monoclinic AlTaO4 (001) (C2/m)
functional: r²SCAN+rVV10
surface energy γ: 1.11 J/m²

orthorhombic Gd11YAl20O48 (011) (F222)
functional: r2SCAN
surface energy γ: 1.69 J/m²